Relaxed structures from a DFT study of Mn on Al's site in Al8SbAs7 (F-43m)

They can include metastable forms and reference structures, such as a clean host or a free molecule. Learned potentials proposed many of the starting structures, and made any amorphous part.

A periodic cell (Al31As28MnSb4, net moment 4 μB), relaxed in HSE06:
64
Lattice="0 11.485 0 -11.485 0 0 0 0 11.485" pbc="T T T"
Sb -11.47 0.016 0.018
As -2.892 2.886 0.006
As -8.6 8.595 0.006
Al -4.324 1.424 1.426
Al -7.253 4.233 1.445
Al -1.469 4.339 1.436
Al -10.062 7.163 1.427
Al -7.147 10.017 1.436
Al -4.247 7.239 1.487
Al -1.489 9.997 1.52
Mn -9.917 1.569 1.603
As -2.885 0.005 2.877
As -5.76 2.864 2.852
As -0.119 2.885 2.877
As -8.623 5.726 2.852
As -2.896 5.75 2.878
As -11.481 8.601 2.877
As -5.736 8.59 2.878
As -8.601 11.367 2.877
Al -7.255 1.467 4.222
Al -10.019 4.231 4.222
Al -1.467 1.436 4.33
Al -4.334 4.301 4.301
Al -7.186 7.153 4.301
Al -1.505 7.234 4.253
Al -10.05 10.019 4.33
Al -4.252 9.981 4.253
As -8.629 2.857 5.719
As -2.895 2.876 5.746
As -5.749 5.737 5.737
Sb -0.004 5.745 5.741
As -8.61 8.591 5.746
Sb -5.741 11.482 5.741
As -0.004 11.482 5.73
As -2.867 8.619 5.76
Al -10.062 1.424 7.163
Al -4.249 1.5 7.245
Al -7.187 4.299 7.153
Al -1.504 4.252 7.229
Al -9.986 7.237 7.245
Al -4.315 7.171 7.172
Al -7.234 9.982 7.23
Al -1.423 10.063 7.179
As -8.601 0.012 8.598
As -2.853 0.003 8.634
As -11.474 2.885 8.598
As -5.747 2.875 8.595
As -8.611 5.739 8.595
As -2.869 5.757 8.613
As -11.483 8.634 8.633
As -5.729 8.617 8.613
Al -7.165 1.445 10.037
Al -1.479 1.544 10.008
Al -10.041 4.321 10.037
Al -4.261 4.257 9.979
Al -7.229 7.225 9.98
Al -9.942 10.007 10.008
Al -1.43 7.178 10.061
Al -4.308 10.057 10.061
As -8.61 2.876 11.4
Sb -5.737 5.749 11.481
As -0.005 5.736 11.478
As -2.858 8.628 11.484
As -5.75 11.481 11.478

A periodic cell (Al31As28MnSb4, charge -1, net moment 5 μB), relaxed in HSE06:
64
Lattice="0 11.485 0 -11.485 0 0 0 0 11.485" pbc="T T T"
Sb -11.45 0.036 0.023
Sb -5.734 5.752 0.003
Al -4.318 1.426 1.426
Al -1.451 4.313 1.447
Al -10.06 7.168 1.426
Al -7.173 10.035 1.447
Al -7.249 4.238 1.453
Al -4.245 7.241 1.489
Al -1.472 10.014 1.457
Mn -9.928 1.558 1.578
As -2.87 0.002 2.862
As -5.756 2.862 2.86
As -0.085 2.915 2.912
As -8.624 5.73 2.86
As -2.888 5.747 2.872
As -5.739 8.598 2.872
As 0 8.616 2.862
As -8.571 11.402 2.912
Al -7.241 1.454 4.244
Al -10.032 4.246 4.244
Al -1.493 7.235 4.243
Al -4.251 9.993 4.243
Al -1.45 1.449 4.312
Al -4.326 4.3 4.301
Al -7.186 7.16 4.3
Al -10.037 10.037 4.312
As -8.625 2.862 5.728
As -2.891 2.872 5.744
As -5.751 5.735 5.737
As -8.614 8.595 5.744
As -2.873 8.613 5.743
As -0.004 11.482 5.728
Sb -5.726 0.002 5.755
Sb 0.001 5.76 5.755
Al -10.06 1.426 7.17
Al -4.245 1.495 7.246
Al -1.497 4.247 7.229
Al -7.188 4.298 7.163
Al -9.991 7.241 7.246
Al -4.317 7.17 7.169
Al -7.239 9.989 7.229
Al -1.431 10.055 7.17
As -5.746 2.87 8.601
As -0.003 2.868 8.609
As -8.616 5.74 8.6
As -2.876 5.746 8.611
As -5.74 8.611 8.611
As -0.007 8.616 8.613
As -8.618 11.483 8.609
As -2.87 11.479 8.613
Al -7.179 1.445 10.042
Al -1.477 1.466 10.008
Al -4.258 4.246 9.991
Al -10.041 4.307 10.042
Al -7.241 7.228 9.991
Al -10.02 10.009 10.008
Al -1.434 7.173 10.054
Al -4.314 10.052 10.054
As -8.584 2.902 11.407
As -2.874 2.868 11.482
As -0.007 5.732 11.479
As -8.619 8.612 11.482
As -2.871 8.615 11.477
As -5.754 11.479 11.479

A periodic cell (Al31As28MnSb4, charge +4), relaxed in HSE06 with forces of up to 0.10 eV/Å left:
64
Lattice="0 11.485 0 -11.485 0 0 0 0 11.485" pbc="T T T"
As -8.642 8.613 0.036
Sb -11.335 0.153 0.129
As -8.73 2.746 0.053
Al -4.327 1.424 1.424
Al -1.444 4.31 1.352
Al -10.064 7.151 1.437
Al -7.169 10.056 1.373
Al -4.205 7.323 1.496
Al -1.462 10.024 1.525
Mn -9.941 1.557 1.61
Al -7.297 4.194 1.554
As -8.675 0.024 2.807
As -11.476 2.822 2.812
As -2.879 0.013 2.856
As -5.725 2.864 2.864
As -2.89 5.684 2.855
As -8.617 5.756 2.865
As -11.471 8.607 2.856
As -5.8 8.611 2.867
Al -7.264 1.553 4.223
Al -9.935 4.23 4.221
Al -1.505 7.287 4.231
Al -4.223 9.992 4.23
Al -1.457 1.39 4.332
Al -4.34 4.293 4.333
Al -7.181 7.146 4.326
Al -10.094 10.042 4.332
As -2.867 2.867 5.729
As -5.741 5.74 5.747
Sb -0.013 5.698 5.715
As -8.612 8.608 5.718
As -2.887 8.609 5.747
Sb -5.787 11.469 5.701
As -0.005 11.48 5.742
As -8.626 2.873 5.763
Al -10.065 1.434 7.164
Al -4.223 1.476 7.236
Al -1.515 4.242 7.244
Al -7.16 4.309 7.16
Al -4.321 7.165 7.169
Al -7.24 9.99 7.241
Al -1.427 10.05 7.163
Al -9.978 7.276 7.25
As -8.623 0.011 8.594
As -5.774 2.848 8.616
As -11.477 2.867 8.599
As -8.597 5.691 8.648
As -2.869 5.765 8.605
As -5.724 8.62 8.606
As -0.008 8.637 8.643
As -2.84 11.46 8.625
Al -7.167 1.375 10.044
Al -1.479 1.524 9.982
Al -4.2 4.24 9.964
Al -7.259 7.332 9.981
Al -9.946 10.013 9.99
Al -4.308 10.065 10.048
Al -10.112 4.302 10.056
Al -1.424 7.167 10.05
As -2.881 2.833 11.48
Sb -5.806 5.642 11.458
As -0.002 5.749 11.482
As -2.834 8.653 11.462
As -5.738 11.481 11.476

A periodic cell (Al31As28MnSb4, charge -2, net moment 2 μB), relaxed in HSE06:
64
Lattice="0 11.485 0 -11.485 0 0 0 0 11.485" pbc="T T T"
As -2.887 2.887 0
Sb -5.756 5.729 0.011
As -8.6 8.599 0
As -2.855 8.631 0
Sb -11.437 0.049 0.061
Al -4.317 1.426 1.422
Al -1.484 4.335 1.429
Al -10.06 7.169 1.422
Al -7.152 10.002 1.429
Al -7.291 4.195 1.463
Al -4.251 7.236 1.478
Al -1.489 9.997 1.514
Mn -9.877 1.609 1.642
As -2.887 0.003 2.875
As -5.749 2.861 2.852
As -0.137 2.886 2.869
As -8.626 5.737 2.852
As -2.895 5.755 2.877
As -11.483 8.599 2.875
As -5.731 8.592 2.877
As -8.6 11.349 2.869
Al -7.291 1.483 4.198
Al -10.003 4.195 4.198
Al -1.48 1.439 4.332
Al -4.328 4.291 4.305
Al -7.195 7.158 4.305
Al -1.505 7.23 4.262
Al -10.047 10.006 4.332
Al -4.256 9.981 4.262
As -11.484 0.003 5.726
Sb -5.753 0.016 5.733
As -8.625 2.861 5.728
As -2.893 2.88 5.748
Sb -11.47 5.733 5.733
As -5.753 5.734 5.737
As -8.606 8.593 5.748
As -2.864 8.621 5.757
Al -10.057 1.429 7.163
Al -4.242 1.499 7.244
Al -7.198 4.288 7.161
Al -1.509 4.25 7.226
Al -9.987 7.244 7.243
Al -4.315 7.171 7.162
Al -7.236 9.977 7.226
Al -1.429 10.057 7.168
As -8.601 0.009 8.596
As -2.841 0.004 8.633
As -11.477 2.885 8.596
As -5.739 2.877 8.595
As -8.609 5.747 8.595
As -2.868 5.765 8.612
As -11.483 8.645 8.633
As -5.722 8.618 8.612
Al -7.17 1.446 10.034
Al -1.472 1.537 10.023
Al -10.04 4.316 10.034
Al -4.259 4.256 9.984
Al -7.231 7.227 9.985
Al -9.949 10.014 10.023
Al -1.435 7.187 10.065
Al -4.3 10.052 10.065
As -8.615 2.871 11.378
As -0.004 5.739 11.476
As -5.747 11.482 11.476

A periodic cell (Al31As28MnSb4, charge -4), relaxed in HSE06:
64
Lattice="0 11.485 0 -11.485 0 0 0 0 11.485" pbc="T T T"
As -2.853 8.633 0.009
Sb -11.245 0.24 0.195
Sb -5.959 5.525 0.26
Al -4.276 1.442 1.438
Al -10.044 7.211 1.438
Al -4.304 7.182 1.418
Al -1.397 10.089 1.416
Mn -9.675 1.812 1.526
Al -1.4 4.263 1.493
Al -7.223 10.088 1.494
Al -7.84 3.647 1.904
As -8.693 0.056 2.817
As -11.433 2.793 2.817
As -2.836 0.002 2.859
As -5.668 2.845 2.897
As -8.64 5.819 2.895
As -2.858 5.776 2.857
As -5.71 8.628 2.856
As -11.484 8.65 2.859
Al -7.302 1.5 4.165
Al -9.98 4.179 4.16
Al -1.467 7.248 4.248
Al -4.236 10.016 4.247
Al -1.407 1.499 4.271
Al -4.287 4.314 4.288
Al -7.172 7.2 4.287
Al -9.987 10.081 4.27
As -11.472 0.014 5.722
Sb -5.744 0.033 5.746
As -2.863 2.897 5.734
Sb -11.448 5.739 5.743
As -5.736 5.751 5.738
As -8.589 8.623 5.734
As -8.589 2.895 5.754
As -2.858 8.626 5.754
Al -10.033 1.452 7.168
Al -4.205 1.512 7.239
Al -7.177 4.309 7.2
Al -1.52 4.281 7.24
Al -4.303 7.182 7.192
Al -9.974 7.28 7.238
Al -7.205 9.964 7.241
Al -1.411 10.074 7.182
As -2.835 0.01 8.643
As -5.691 2.89 8.602
As -0.029 2.879 8.578
As -8.595 5.795 8.602
As -11.475 8.649 8.642
As -8.607 11.456 8.578
As -2.902 5.752 8.662
As -5.734 8.582 8.663
Al -7.169 1.429 9.967
Al -10.057 4.317 9.968
Al -1.402 1.453 10.068
Al -4.334 4.312 10.103
Al -7.174 7.151 10.104
Al -1.431 7.186 10.068
Al -10.033 10.083 10.067
Al -4.299 10.055 10.068
As -8.563 2.923 11.179
As -5.75 0.012 11.482
As -2.851 2.886 11.471
As -11.474 5.736 11.482
As -8.599 8.635 11.472

A periodic cell (Al31As28MnSb4, charge -4, net moment 4 μB), relaxed in HSE06 with forces of up to 0.13 eV/Å left:
64
Lattice="0 11.485 0 -11.485 0 0 0 0 11.485" pbc="T T T"
Sb -11.436 0.049 0.037
As -5.738 0.004 0.002
As -2.858 2.884 0.015
As -11.481 5.747 0.002
As -8.602 8.627 0.015
As -2.858 8.628 0.001
Al -4.303 1.447 1.442
Al -7.239 4.247 1.429
Al -10.038 7.182 1.442
Al -1.455 4.309 1.466
Al -4.22 7.265 1.513
Al -7.176 10.03 1.466
Al -1.477 10.009 1.477
Mn -9.893 1.592 1.608
As -2.864 0.02 2.871
As -5.753 2.881 2.853
As -0.079 2.927 2.926
As -8.605 5.731 2.853
As -2.88 5.749 2.882
As -11.465 8.622 2.87
As -5.737 8.605 2.881
As -8.557 11.407 2.926
Al -1.503 7.254 4.243
Al -4.231 9.982 4.243
Al -7.239 1.469 4.251
Al -1.46 1.462 4.325
Al -10.016 4.245 4.25
Al -4.319 4.287 4.306
Al -7.199 7.166 4.306
Al -10.023 10.027 4.325
As -11.482 0.003 5.747
As -8.613 2.873 5.729
As -2.886 2.883 5.743
As -5.747 5.739 5.75
As -8.603 8.599 5.743
As -2.861 8.624 5.75
Sb -5.708 0.013 5.773
Sb -11.473 5.777 5.772
Al -10.039 1.446 7.183
Al -1.51 4.235 7.245
Al -7.206 4.28 7.184
Al -4.299 7.186 7.178
Al -7.251 9.976 7.245
Al -1.449 10.037 7.194
Al -4.215 1.524 7.277
Al -9.962 7.271 7.277
As -8.605 0.017 8.614
As -2.854 0 8.625
As -11.468 2.88 8.614
As -5.735 2.885 8.607
As -8.6 5.751 8.607
As -2.864 5.768 8.612
As -5.717 8.622 8.612
As -0.001 8.631 8.625
Al -7.18 1.462 10.046
Al -1.483 1.491 10.013
Al -4.221 4.233 9.982
Al -10.023 4.306 10.046
Al -7.253 7.265 9.982
Al -9.995 10.002 10.013
Al -1.447 7.194 10.061
Al -4.291 10.039 10.061
As -8.57 2.916 11.409
Sb -5.707 5.779 11.475

A periodic cell (Al31As28MnSb4, charge -3, net moment 1 μB), relaxed in HSE06:
64
Lattice="0 11.485 0 -11.485 0 0 0 0 11.485" pbc="T T T"
Sb -5.769 5.718 0.026
As -2.846 8.64 0.001
Sb -11.413 0.073 0.071
Al -4.32 1.415 1.426
Al -1.482 4.333 1.437
Al -10.071 7.166 1.426
Al -7.153 10.005 1.437
Al -7.308 4.179 1.484
Al -4.253 7.233 1.473
Al -1.47 10.017 1.517
Mn -9.842 1.644 1.627
As -5.744 2.857 2.852
As -0.135 2.873 2.865
As -8.629 5.742 2.852
As -2.896 5.756 2.877
As -5.73 8.59 2.877
As -0.004 8.602 2.874
As -8.614 11.351 2.865
As -2.884 11.482 2.875
Al -7.301 1.484 4.186
Al -10.002 4.186 4.186
Al -1.471 1.424 4.331
Al -4.335 4.296 4.308
Al -7.19 7.151 4.308
Al -1.502 7.224 4.264
Al -10.062 10.015 4.331
Al -4.262 9.984 4.264
Sb -5.758 0.021 5.723
As -8.627 2.859 5.735
As -2.888 2.882 5.745
Sb -11.465 5.728 5.723
As -5.753 5.733 5.737
As -8.604 8.598 5.745
As -0.002 11.484 5.728
As -2.866 8.62 5.761
Al -10.068 1.418 7.173
Al -4.244 1.491 7.239
Al -7.193 4.293 7.167
Al -1.506 4.263 7.228
Al -9.995 7.242 7.239
Al -4.325 7.161 7.171
Al -7.223 9.98 7.228
Al -1.425 10.061 7.18
As -8.598 0.002 8.593
As -2.841 0.005 8.636
As -5.732 2.876 8.588
As 0.001 2.889 8.593
As -8.61 5.754 8.588
As -2.867 5.763 8.615
As -11.481 8.645 8.636
As -5.723 8.619 8.615
Al -7.155 1.431 10.021
Al -1.464 1.529 10.026
Al -10.055 4.331 10.021
Al -4.27 4.263 9.988
Al -7.223 7.216 9.988
Al -9.957 10.023 10.026
Al -1.429 7.176 10.068
Al -4.31 10.058 10.068
As -8.605 2.881 11.341
As -2.891 2.886 11.482
As -0.007 5.735 11.479
As -8.6 8.595 11.482
As -5.751 11.479 11.479

A periodic cell (Al31As28MnSb4, charge +1, net moment 3 μB), relaxed in HSE06:
64
Lattice="0 11.485 0 -11.485 0 0 0 0 11.485" pbc="T T T"
Sb -11.456 0.03 0.045
As -2.889 2.871 0.005
As -8.615 8.597 0.005
Al -4.325 1.42 1.43
Al -7.243 4.243 1.442
Al -1.458 4.324 1.407
Al -10.066 7.162 1.43
Al -7.162 10.028 1.407
Al -4.246 7.241 1.472
Al -1.491 9.995 1.519
Mn -9.895 1.591 1.583
As -5.753 2.873 2.848
As -8.613 5.733 2.848
As -2.886 0.003 2.874
As -0.105 2.879 2.921
As -2.891 5.736 2.869
As -11.483 8.6 2.874
As -5.75 8.596 2.869
As -8.607 11.381 2.921
Al -7.252 1.514 4.226
Al -9.973 4.234 4.226
Al -1.51 7.229 4.235
Al -4.257 9.976 4.235
Al -4.331 4.303 4.302
Al -7.184 7.155 4.302
Al -1.48 1.408 4.351
Al -10.078 10.006 4.351
As -2.897 2.874 5.743
As -5.745 5.741 5.733
Sb -0.019 5.738 5.739
As -8.612 8.589 5.743
Sb -5.748 11.467 5.739
As -0.011 11.475 5.747
As -8.62 2.866 5.754
As -2.876 8.61 5.751
Al -10.067 1.419 7.17
Al -4.257 1.508 7.24
Al -1.51 4.242 7.234
Al -7.17 4.316 7.167
Al -9.979 7.229 7.24
Al -4.318 7.168 7.171
Al -7.244 9.976 7.234
Al -1.436 10.05 7.176
As -8.603 0.016 8.6
As -11.47 2.883 8.6
As -5.743 2.879 8.6
As -8.607 5.743 8.6
As -2.868 5.757 8.612
As -5.729 8.618 8.612
As -0.01 8.624 8.629
As -2.862 11.476 8.629
Al -7.159 1.445 10.032
Al -1.484 1.541 9.987
Al -10.041 4.327 10.032
Al -4.255 4.258 9.977
Al -7.228 7.231 9.977
Al -9.945 10.002 9.987
Al -1.434 7.172 10.065
Al -4.314 10.053 10.065
As -8.599 2.887 11.398
As -5.751 0.001 11.478
As 0 5.735 11.478
Sb -5.733 5.753 11.474
As -2.855 8.631 11.482

A periodic cell (Al31As28MnSb4, charge +4, net moment 4 μB), relaxed in HSE06:
64
Lattice="0 11.485 0 -11.485 0 0 0 0 11.485" pbc="T T T"
As -2.883 2.859 0.013
As -8.628 8.603 0.013
Sb -11.39 0.097 0.068
Al -4.33 1.417 1.417
Al -1.46 4.341 1.383
Al -10.069 7.156 1.418
Al -7.145 10.026 1.383
Al -4.223 7.263 1.478
Al -1.473 10.013 1.512
Al -7.284 4.203 1.552
Mn -9.877 1.609 1.66
As -2.871 0.021 2.859
As -5.724 2.863 2.864
As -0.108 2.924 2.909
As -2.899 5.71 2.873
As -8.623 5.762 2.864
As -11.466 8.615 2.859
As -5.775 8.587 2.873
As -8.561 11.378 2.91
Al -7.245 1.527 4.207
Al -9.959 4.242 4.207
Al -1.519 7.282 4.193
Al -4.204 9.967 4.193
Al -1.463 1.407 4.345
Al -4.342 4.301 4.328
Al -7.185 7.144 4.328
Al -10.079 10.023 4.345
As -0.001 0 5.736
As -2.888 2.871 5.731
As -5.751 5.735 5.744
Sb -0.027 5.722 5.749
As -8.615 8.598 5.731
Sb -5.764 11.46 5.749
As -8.622 2.864 5.756
As -2.874 8.612 5.774
Al -10.068 1.418 7.162
Al -4.209 1.504 7.248
Al -1.529 4.236 7.244
Al -7.173 4.312 7.157
Al -4.332 7.154 7.171
Al -9.983 7.277 7.248
Al -7.25 9.957 7.244
Al -1.416 10.07 7.168
As -8.617 0.002 8.588
As -5.773 2.863 8.61
As 0.001 2.869 8.588
As -8.624 5.713 8.61
As -2.875 5.765 8.614
As -5.722 8.612 8.614
As -0.022 8.634 8.638
As -2.852 11.465 8.638
Al -7.157 1.368 10.022
Al -1.484 1.536 9.981
Al -4.209 4.23 9.96
Al -10.118 4.329 10.022
Al -7.256 7.277 9.96
Al -9.95 10.002 9.981
Al -1.433 7.174 10.062
Al -4.312 10.053 10.062
As -8.609 2.877 11.384
Sb -5.814 5.671 11.464
As -0.011 5.748 11.475
As -2.851 8.635 11.481
As -5.738 11.475 11.475

A periodic cell (Al31As28MnSb4, charge -2, net moment 4 μB), relaxed in HSE06:
64
Lattice="0 11.485 0 -11.485 0 0 0 0 11.485" pbc="T T T"
Sb -11.451 0.035 0.032
As -2.869 2.868 -0.001
Sb -5.742 5.744 0.005
As -8.618 8.617 -0.001
Al -4.313 1.431 1.431
Al -10.055 7.173 1.432
Al -7.264 4.222 1.463
Al -1.457 4.31 1.454
Al -4.245 7.242 1.494
Al -7.176 10.028 1.454
Al -1.48 10.006 1.463
Mn -9.911 1.575 1.591
As -2.87 0.005 2.861
As -5.753 2.86 2.861
As -0.089 2.92 2.913
As -8.626 5.733 2.861
As -2.888 5.747 2.871
As -11.482 8.616 2.861
As -5.739 8.598 2.871
As -8.566 11.397 2.913
Al -7.25 1.46 4.237
Al -10.026 4.236 4.237
Al -1.497 7.239 4.238
Al -4.247 9.989 4.238
Al -1.456 1.454 4.306
Al -4.321 4.291 4.293
Al -7.195 7.165 4.293
Al -10.033 10.03 4.306
As -8.623 2.864 5.727
As -2.892 2.872 5.738
As -5.752 5.734 5.736
As -8.614 8.594 5.738
As -2.871 8.614 5.74
As -0.005 11.48 5.73
Sb -5.729 0.007 5.758
Sb -11.48 5.757 5.758
Al -10.054 1.432 7.175
Al -1.506 4.237 7.237
Al -7.199 4.287 7.173
Al -4.311 7.176 7.176
Al -7.249 9.98 7.237
Al -1.441 10.045 7.18
Al -4.236 1.503 7.255
Al -9.983 7.251 7.255
As -8.62 0.001 8.609
As -5.743 2.873 8.598
As 0 2.866 8.609
As -8.613 5.743 8.598
As -2.876 5.749 8.612
As -5.737 8.61 8.612
As -0.005 8.621 8.613
As -2.865 11.481 8.613
Al -7.183 1.45 10.03
Al -1.478 1.469 10.008
Al -4.25 4.237 9.987
Al -10.036 4.303 10.03
Al -7.25 7.236 9.987
Al -1.442 7.183 10.045
Al -10.017 10.009 10.008
Al -4.304 10.044 10.045
As -8.582 2.904 11.393
As -0.008 5.736 11.474
As -2.874 8.612 11.476
As -5.75 11.479 11.474

A periodic cell (Al31As28MnSb4, charge -4, net moment 4 μB), relaxed in HSE06:
64
Lattice="0 11.485 0 -11.485 0 0 0 0 11.485" pbc="T T T"
Sb -11.455 0.031 0.029
As -2.862 2.872 0.004
Sb -5.739 5.747 0.002
As -8.615 8.624 0.004
Al -4.309 1.437 1.429
Al -10.05 7.177 1.429
Al -7.27 4.216 1.463
Al -1.462 4.304 1.452
Al -4.241 7.246 1.497
Al -7.182 10.024 1.452
Al -1.492 9.995 1.464
Mn -9.907 1.579 1.586
As -2.869 0.011 2.859
As -5.748 2.862 2.859
As -0.09 2.918 2.91
As -8.624 5.738 2.859
As -2.885 5.745 2.869
As -11.476 8.617 2.859
As -5.741 8.602 2.869
As -8.568 11.396 2.91
Al -7.255 1.463 4.237
Al -10.023 4.232 4.237
Al -1.505 7.244 4.236
Al -4.242 9.981 4.237
Al -1.466 1.457 4.312
Al -4.318 4.281 4.298
Al -7.205 7.168 4.298
Al -10.029 10.02 4.312
As -8.621 2.866 5.723
As -2.892 2.873 5.736
As -5.751 5.735 5.736
As -8.613 8.594 5.736
As -2.868 8.618 5.739
As -0.003 11.483 5.732
Sb -5.729 0.004 5.764
Sb -11.482 5.758 5.764
Al -10.048 1.438 7.173
Al -1.521 4.224 7.244
Al -7.21 4.276 7.172
Al -4.307 7.179 7.169
Al -7.262 9.965 7.244
Al -1.452 10.034 7.178
Al -4.23 1.513 7.26
Al -9.973 7.256 7.26
As -8.619 0.009 8.608
As -11.478 2.867 8.608
As -5.743 2.878 8.597
As -8.608 5.743 8.597
As -2.877 5.757 8.61
As -5.729 8.609 8.61
As -0.006 8.622 8.608
As -2.864 11.48 8.608
Al -7.189 1.455 10.034
Al -1.489 1.475 10.005
Al -4.239 4.227 9.986
Al -10.031 4.297 10.034
Al -7.259 7.247 9.986
Al -1.454 7.189 10.049
Al -10.011 9.997 10.005
Al -4.297 10.032 10.049
As -8.58 2.906 11.391
As -0.005 5.742 11.473
As -2.874 8.612 11.478
As -5.744 11.482 11.473

A periodic cell (Al31As28MnSb4, charge -3, net moment 5 μB), relaxed in HSE06:
64
Lattice="0 11.485 0 -11.485 0 0 0 0 11.485" pbc="T T T"
Sb -11.463 0.023 0.022
As -2.865 2.873 0.005
Sb -5.741 5.745 0.001
As -8.614 8.621 0.005
Al -4.307 1.439 1.441
Al -10.047 7.179 1.441
Al -7.269 4.217 1.47
Al -1.458 4.306 1.462
Al -4.239 7.247 1.503
Al -7.18 10.028 1.462
Al -1.493 9.994 1.476
Mn -9.916 1.57 1.581
As -2.87 0.01 2.864
As -5.751 2.861 2.862
As -0.084 2.918 2.911
As -8.625 5.735 2.862
As -2.886 5.745 2.869
As -11.476 8.616 2.864
As -5.741 8.6 2.869
As -8.568 11.402 2.911
Al -7.254 1.464 4.235
Al -10.022 4.233 4.235
Al -1.506 7.246 4.23
Al -4.24 9.98 4.23
Al -1.462 1.46 4.302
Al -4.316 4.283 4.286
Al -7.203 7.17 4.286
Al -10.027 10.024 4.302
As -8.62 2.866 5.726
As -2.893 2.871 5.732
As -5.751 5.735 5.735
As -8.615 8.593 5.732
As -2.87 8.616 5.74
As -0.005 11.481 5.732
Sb -5.73 0.001 5.763
Sb -0.001 5.757 5.763
Al -10.046 1.44 7.182
Al -7.207 4.28 7.181
Al -4.303 7.183 7.185
Al -1.45 10.036 7.189
Al -4.228 1.513 7.263
Al -1.519 4.224 7.25
Al -9.973 7.258 7.263
Al -7.262 9.967 7.25
As -8.621 0.008 8.61
As -11.479 2.865 8.61
As -5.743 2.876 8.595
As -8.61 5.743 8.596
As -2.877 5.754 8.613
As -5.732 8.609 8.613
As -0.005 8.62 8.608
As -2.866 11.481 8.608
Al -7.188 1.458 10.024
Al -1.491 1.479 9.998
Al -4.24 4.226 9.978
Al -10.028 4.298 10.024
Al -7.26 7.247 9.978
Al -1.451 7.191 10.037
Al -10.007 9.995 9.998
Al -4.295 10.035 10.037
As -8.583 2.903 11.391
As -0.005 5.741 11.472
As -2.876 8.61 11.475
As -5.745 11.481 11.472

A periodic cell (Al31As28MnSb4, net moment 4 μB), relaxed in DD-RSH-CAM:
64
Lattice="0 11.485 0 -11.485 0 0 0 0 11.485" pbc="T T T"
As -2.892 2.887 0.006
As -8.599 8.595 0.006
As -2.864 8.623 -0.001
Al -4.324 1.424 1.427
Al -7.245 4.241 1.442
Al -1.471 4.342 1.439
Al -10.062 7.162 1.427
Al -7.144 10.015 1.439
Al -4.248 7.238 1.489
Al -1.497 9.989 1.521
Mn -9.912 1.574 1.597
As -2.886 0.005 2.878
As -5.761 2.864 2.852
As -0.137 2.91 2.905
As -8.622 5.725 2.853
As -2.898 5.753 2.877
As -11.481 8.6 2.878
As -5.733 8.588 2.877
As -8.576 11.349 2.906
Al -7.245 1.464 4.231
Al -10.023 4.241 4.232
Al -1.47 1.437 4.334
Al -4.333 4.301 4.301
Al -7.185 7.153 4.301
Al -1.505 7.233 4.253
Al -10.049 10.015 4.334
Al -4.253 9.981 4.253
As -8.629 2.857 5.717
As -2.898 2.876 5.748
As -5.75 5.737 5.737
Sb -0.005 5.752 5.747
As -8.61 8.588 5.748
Sb -5.734 11.482 5.746
As -0.004 11.482 5.731
As -2.867 8.619 5.759
Al -10.062 1.424 7.162
Al -4.25 1.502 7.245
Al -7.187 4.299 7.153
Al -1.503 4.253 7.227
Al -9.984 7.237 7.245
Al -4.315 7.171 7.171
Al -7.233 9.983 7.227
Al -1.423 10.063 7.18
As -8.601 0.011 8.595
As -2.857 0.003 8.629
As -11.475 2.886 8.595
As -5.746 2.876 8.594
As -8.61 5.74 8.594
As -2.87 5.756 8.613
As -11.483 8.629 8.629
As -5.731 8.616 8.613
Al -7.161 1.444 10.033
Al -1.486 1.547 10.001
Al -10.042 4.326 10.033
Al -4.263 4.258 9.981
Al -7.228 7.223 9.982
Al -9.94 10 10.001
Al -1.43 7.178 10.061
Al -4.309 10.056 10.061
As -8.583 2.904 11.376
As -0.006 5.737 11.479
Sb -5.732 5.754 11.482
As -5.75 11.479 11.479
Sb -0.024 11.462 11.465

A periodic cell (Al31As28MnSb4, charge -1, net moment 5 μB), relaxed in DD-RSH-CAM:
64
Lattice="0 11.485 0 -11.485 0 0 0 0 11.485" pbc="T T T"
Sb -11.468 0.018 0.006
Sb -5.731 5.756 0.002
Al -4.318 1.426 1.426
Al -1.455 4.318 1.447
Al -10.06 7.169 1.426
Al -7.168 10.031 1.447
Al -7.241 4.245 1.453
Al -4.245 7.24 1.49
Al -1.477 10.009 1.456
Mn -9.928 1.558 1.575
As -2.87 0.001 2.861
As -5.756 2.862 2.861
As -0.104 2.935 2.932
As -8.624 5.73 2.861
As -2.89 5.749 2.872
As -5.737 8.596 2.871
As -0.001 8.616 2.861
As -8.551 11.382 2.932
Al -1.493 7.234 4.243
Al -4.252 9.994 4.243
Al -1.455 1.448 4.317
Al -7.234 1.452 4.251
Al -10.034 4.253 4.251
Al -4.326 4.3 4.301
Al -7.186 7.16 4.301
Al -10.038 10.031 4.317
As -8.625 2.861 5.727
As -2.893 2.872 5.746
As -5.752 5.735 5.736
As -8.615 8.593 5.746
As -2.873 8.614 5.742
As -0.004 11.482 5.729
Sb -5.723 0.002 5.759
Sb 0 5.763 5.758
Al -10.06 1.426 7.171
Al -4.246 1.495 7.246
Al -1.497 4.247 7.228
Al -7.188 4.298 7.163
Al -9.991 7.24 7.246
Al -4.317 7.169 7.169
Al -7.239 9.989 7.228
Al -1.431 10.055 7.171
As -5.744 2.87 8.599
As -0.005 2.868 8.608
As -8.616 5.742 8.598
As -2.876 5.746 8.611
As -5.741 8.611 8.611
As -0.006 8.613 8.61
As -8.618 11.481 8.609
As -2.873 11.48 8.61
Al -7.175 1.443 10.037
Al -1.482 1.465 10.004
Al -4.259 4.246 9.992
Al -10.043 4.311 10.037
Al -7.241 7.227 9.992
Al -10.022 10.005 10.004
Al -1.434 7.173 10.054
Al -4.313 10.052 10.053
As -8.561 2.925 11.387
As -2.874 2.867 11.481
As -0.007 5.733 11.479
As -8.619 8.612 11.481
As -2.874 8.612 11.478
As -5.753 11.479 11.479
